formula; space group; case; functional; result
Y₂ScO₃N; R3m, rhombohedral; (10-17)-oriented surface; r²SCAN; surface energy per unit area 1.2 J/m²
CaMn₃Ge; C2, monoclinic; -; r²SCAN; ΔEf -0.1 eV atom⁻¹
Sc3InSe4; C2/m; -; r2SCAN+rVV10; "density 4.80 g cm⁻³; ΔE vs. competing phases 144 meV per atom; E_coh 4.85 eV atom⁻¹; density of states at the Fermi energy 0.31 per eV per atom"
Fe₂MoO₆; P2₁/c, monoclinic; -; r2SCAN+U; ΔEf -1.7 eV atom⁻¹